Computed values

crystal; space group; system; functional; remark; result
initially bare AlN(10-10), after replacing 4.3 N per nm² by 3 F each; -; 0.93 nm² cell; r²SCAN+rVV10; a rebuilt layer, which a real surface needn't reach; number of broken back bonds in the cell 1
cubic Ag; Fm-3m, no. 225; freestanding 0.55-nm-diameter nanowire oriented along the [110] direction, 4 atoms per unit cell, T = 300 K, transport along the wire axis; RPBE on rescaled r²SCAN geometries; not checked against measurements; "ballistic conductance 3.00 G₀; ballistic conductance per cross-sectional area 0.928 ×10¹⁵ S/m²; ratio to the bulk's ballistic conductance per area 1.07; ratio to the bulk's conductivity (at the same constant relaxation time) 1.04"
gaseous InH(NH3); -; name: amminehydridoindium; binary-encounter-Bethe (BEB) theory on Hartree-Fock orbitals with an ωB97M-V threshold; not checked against measurements; "peak total electron-impact ionization cross section 8.47 Å²; electron energy at the peak of the ionization cross section 64 eV"
the gas-phase ion-pair formation e⁻ + Hf(OMe)4(AsH3) → Hf(OMe)4⁻ + AsH3⁺ + e⁻; -; -; B2GP-PLYP-D3(BJ)//ωB97X-D3(BJ); not checked against measurements; thermochemical threshold energy at 0 K 10.64 eV
Si(110) with adsorbed H covering the rest of the surface; -; "band of the wag of SbH2 bonded to Si (mixed with the motion of the slab's own bonds; one mode per cell) at the reacting site after the step SbH3(g) → SbH2* + H* (at two bonded surface atoms (bare Si and bare Si)), cell area 1.3 nm²"; PBEsol; "not checked against measurements; the product may have lower forms; rough, from few k-points"; infrared intensity (per cell, summed over both in-plane directions) 4.5 km/mol
aqueous-phase Si–C scission by HF2⁻ in the Si(OH)3-CH2SiH3 cluster model of SiC or SiCO; -; no further explicit waters, etchant at 1 mol/L, associative path; PBE0-D3(BJ)/SMD//B3LYP-D4; "this method missed its lab check; with so few waters the separated reactants lie too high, so the etchant seems too reactive"; "Gibbs energy of the reactant complex relative to the separated reactants (25 °C) -4.1 kJ/mol; Gibbs energy of the first transition state relative to the separated reactants (Si-F forms, 25 °C) 46.4 kJ/mol; Gibbs energy of the intermediate relative to the separated reactants (adduct, 25 °C) 28.0 kJ/mol; Gibbs energy of the second transition state relative to the separated reactants (Si-C breaks and H transfer, 25 °C) 120.3 kJ/mol; Gibbs energy of the product complex relative to the separated reactants (25 °C) -89.0 kJ/mol"
Sr-doped monoclinic HfO2 (P21/c) with Sr on 3.12% of cation sites and charge-compensating vacancies on 1.56% of O sites; -; +3% biaxial strain relative to the polar phase's (001) plane, lowest-energy orientation for this phase, one Hf31SrO63 SQS cell; r²SCAN; not checked against measurements; computed band gap (counting any defect levels) 4.4 eV
Ta(NMe2)5 adsorbed on Ru(0001), with a quarter layer of O in hcp hollows (2×2); -; undissociated, 0.99 molecules/nm²; r²SCAN+rVV10; -; "net Bader charge on the adsorbate 0.24 e; work function change on adsorption -1.72 eV"
second transition state in the aqueous cleavage of the Si-O bond of SiF-O at a corner of the cube Si8O12, whose other corners bear H (a cluster model of SiO2) by H3PO4; -; "3 further explicit waters, etchant at 1 mol/L, associative path; at this point: Si-O breaks and H transfer"; B3LYP-D4/C-PCM; -; "Si-O distance (bond to the leaving group) 1.953 Å; magnitude of the imaginary frequency 222 cm-1"
amorphous Zn2SiO4; -; reaction Si-O + HF → Si-F + H-O of one molecule with one Si-O bond, at one 1.64 Å bond picked for a low transition state, with the attacked Si bonded to 4 O, and the leaving O to 1 Si and 2 Zn at angles of 108° and 125° to the bond; r²SCAN on r²SCAN+rVV10 geometries; "not checked against measurements; a learned potential made the glass; other bonds change too; the search is unsure in glasses with a metal; the molecule is no longer intact at the start; includes a lasting rearrangement of the glass"; energy of the molecule beside the bond before it reacts (relative to the free gas and the empty glass) -0.79 eV
gas-phase reaction Al(CH3CH(CH2)CH3)I2 → Al(CH3)I2 + CH3CHCH2; -; -; rev-vdW-DF2//PBE0-D3(BJ); the same calculation in ωB97M-V missed its lab check on main-group barriers; activation enthalpy at 298 K (one step) 135.8 kJ/mol
β-Si3N4(0001) with 6.0 NH2 and 6.0 NH per nm²; -; "band of the bend of NH bonded to two Si (the 3rd highest in wavenumber of 3 such; one mode per cell) at the reacting site after the step N-H* + SiMe3Cl → N-SiMe2Cl* + CH4, 1.5 nm² cell"; PBEsol; "such values missed their lab check in r2SCAN+rVV10; the product may have lower forms"; harmonic wavenumber 950 cm-1
Langmuir–Hinshelwood step CuCl(ad) + Al(CH3CH(CH2)CH3)2(ad) → Cu(ad) + Al(CH3CH(CH2)CH3)2Cl(ad) on Al-terminated θ-CuAl2(001); -; -; harmonic transition-state theory on rev-vdW-DF2; "this method missed its lab check on barriers; the surface itself rearranges; the saddle has no imaginary mode on a rigid slab"; log10 of the backward rate constant in s⁻¹ (300 °C, per site at unit coverages) 5.9
Al–Ce co-doped polar o-phase Hf0.5Zr0.5O2 (Pca2_1) with Al on 6.25% and Ce on 3.12% of cation sites, compensated by vacancies on 1.56% of O sites; -; zero external stress, single Zr15Hf14Al2CeO63 SQS cell, concerted ferroelectric switching by O migration across the cation layers via Pbcm; HSE06 on r²SCAN+rVV10 geometries; -; computed band gap (at the transition state) 3.5 eV
gas-phase dissociative electron attachment e⁻ + Al(O)Me → AlMe + O⁻; -; -; ωB97M-V//ωB97X-D3(BJ); not checked against measurements; thermochemical threshold energy at 0 K 3.66 eV
amorphous-phase Ga2O3; -; Ga atom (bonded to 4 O at 1.80 to 1.90 Å), quenched, defect-free, sample ID 1; r²SCAN with semicore states; "such values missed their lab check; a learned potential made the glass; the sign means little, as η is near 1"; quadrupole coupling C_Q of ⁷¹Ga -22.1 MHz
fluorite-type CoSi2; -; interstitial O diffusion, path: the lowest for long-range travel; r²SCAN; not checked against measurements; "migration barrier 1.16 eV; migration volume (positive if pressure raises the barrier) 0.2 Å³; slope of the migration barrier with tensile biaxial strain in the (001) plane (minimum over orientations) -19 meV/%; slope of the migration barrier with tensile biaxial strain in the (001) plane (maximum over orientations) 33 meV/%; slope of the migration barrier with tensile strain under uniaxial stress along [100] (minimum over orientations) -22 meV/%; slope of the migration barrier with tensile strain under uniaxial stress along [100] (maximum over orientations) 10 meV/%"
amorphous-phase In2O3; -; "O atom (of a hydroxyl; neighbours In at 2.18 Å (which has 6 O), In at 2.18 Å (5 O), In at 2.57 Å (6 O); H at 0.970 Å; 0.97 Å from the defect) at interstitial H (charge +1; as a hydroxyl; nearest metals In at 2.6 Å, In at 2.6 Å, In at 2.8 Å, In at 2.8 Å and In at 3.5 Å), broadening of 1 eV, energy axis shifted so the ZnO peak matches experiment"; r²SCAN with half a core hole; "such values missed their lab check; a learned potential made the glass"; "onset of the O K-edge absorption (where the cross-section reaches 0.25 Mb) 533.63 eV; centroid of the O K-edge absorption (over 528 to 548 eV) 539.43 eV; peak energy of the O K-edge absorption (1st of 2 peaks) 537.3 eV; peak energy of the O K-edge absorption (2nd of 2 peaks) 540.6 eV"
O adsorbed on clean Cu(111), coverage 6.1 nm⁻²; -; 0.66 nm² surface cell; r²SCAN+rVV10; -; "mean Bader charge (added O bonded to 3 Cu, in an hcp hollow) -0.97 e; mean O-Cu bond length (added O bonded to 3 Cu, in an hcp hollow) 1.865 Å"
amorphous In-Ga-Zn oxide (In:Ga:Zn = 4:2:3); -; O atom (bonded to 2 In, 1 Ga and 1 Zn at 1.96 to 2.32 Å), defect-free, quenched sample 5; HSE06 on r²SCAN geometries; "such values missed their lab check; a learned potential made the glass"; quadrupole coupling C_Q of ¹⁷O 3.10 MHz
gas-phase reaction LaCp2(NHtBu) → LaCp2 + NHtBu; -; -; ωB97M-V//PBE0-D3(BJ); not checked against measurements; "bond dissociation enthalpy at 298 K 376.8 kJ/mol; Gibbs energy of reaction at 298 K and 1 bar 326 kJ/mol; Gibbs energy of reaction at 500 K and 1 bar 288 kJ/mol; Gibbs energy of reaction at 700 K and 1 bar 249 kJ/mol"
the reaction SiH* → H* + Si* on Ir(211) precovered with 14.6 F per nm²; -; 1.09 nm² cell; rev-vdW-DF2; "this method missed its lab check on clean surfaces' barriers; the layer has a lower arrangement that the search missed; the layer rearranges into a higher form than its reference, and a lower one may exist; a reactant or product has no intact minimum"; energy of the transition state less that on the clean surface, both relative to the gas 2.62 eV
periodic (001) heterostructure of alternating SrTiO3 and BaZrO3 perovskite layers; -; 2 then 2 cation planes per repeat, zero-stress cell, Pc (No. 7); r²SCAN+rVV10; not checked against measurements; "mean bond length of Zr 2.084 Å; shortest bond of Zr 2.051 Å; effective coordination number of Zr 6; largest displacement of Zr from its ideal site 0.16 Å; largest displacement of O from its ideal site 0.50 Å"
vacant surface lattice site on (311)-oriented fcc Rh; -; surface reconstruction not considered; PBEsol; not checked against measurements; formation energy (against the bulk) 0.52 eV
O-vacancy defect with NH added, near the a-Al2O3/a-InGaZnO4 heterointerface; -; 6.4 Å into the a-InGaZnO4 from interface 1; HISS; "one site in one model; the passivant doesn't stay bonded at the defect; includes a wider rearrangement of the stack; the same calculation in HSE06 missed its lab check"; transition level above valence band of amorphous InGaZnO4 (+4/0) 2.50 eV
monoclinic (P21/c) Hf0.5Zr0.5O2 with Ge on 6.25% of the cation sites and Ti on 6.25% of the cation sites; -; stress-free, one quasi-random Hf14Zr14Ge2Ti2O64 cell; r²SCAN+rVV10; -; "density 7.655 g/cm³; effective polar phonon frequency 326 cm-1"
gas-phase dissociative electron attachment e⁻ + GeCl2(OiPr) → GeCl2 + OiPr⁻; -; -; r²SCAN-D4//ωB97X-D3(BJ); not checked against measurements; thermochemical threshold energy at 0 K 0.14 eV
GaN(0001) with co-adsorbed H on surrounding sites; -; reaction AlCH3(g) + NH2* → NH(AlH(CH3))* (insertion in a surface bond) at a surface Ga atom, 0.75 ML H coverage, H on an adjacent Ga, 1.05 nm² surface cell; HSE06-D3(BJ)//r²SCAN+rVV10; "not checked against measurements; the surface rearranged as it relaxed"; "adsorption energy before reaction (negative if bound) -3.91 eV; reaction energy (from the separated reactants to the product) -3.46 eV"
the Σ7 (21-30)[0001] symmetric tilt grain boundary in hcp Hf; -; -; PBEsol + Landauer transport; the same calculation in r2SCAN missed its lab check; "specific resistance 2.67 fΩ m²; mean electron reflection probability 58.4 %; Landauer conductance per area 0.2189 ×10¹⁵ S/m²"
gas-phase ion-pair formation e⁻ + 4-CF3C6H4NH2 → C7H4F3⁺ (SMILES FC(F)(F)c1cc[c]cc1) + NH2⁻ + e⁻; -; parent molecule: 4-(trifluoromethyl)aniline; ωB97M-V//ωB97X-D3(BJ); not checked against measurements; thermochemical threshold energy at 0 K 12.45 eV
ScF3 (bulk); Pm-3m; etch reaction ScF3(s) + 3 H(Me2amd)(g) → Sc(Me2amd)3(g) + 3 HF(g) (Me2amd = N,N'-dimethylacetamidinate); ωB97M-V//r²SCAN+rVV10; only r2SCAN+rVV10 has a lab check's verdict; overall reaction energy per atom removed 4.76 eV
amorphous gallium-zinc oxide (5:1 Ga:Zn); -; "Ga atom (neighbours O at 1.89, 1.93, 1.94, 1.99 and 2.06 Å; nearest metal Zn at 2.69 Å; 3.8 Å from the defect) at an O vacancy (charge +1; the missing O was bonded to 3 Ga; nearest metals Ga at 1.6 Å, Ga at 1.7 Å, Ga at 2.6 Å, Ga at 3.3 Å and Ga at 3.4 Å)"; LAK on r²SCAN geometries; "a learned potential made the glass; the structure isn't a minimum in HSE06; this form is never the stable one in HSE06"; "net s spin on the atom (in its PAW sphere) -0.001 electrons; net p spin on the atom (in its PAW sphere) -0.001 electrons; net d spin on the atom (in its PAW sphere) 0.000 electrons"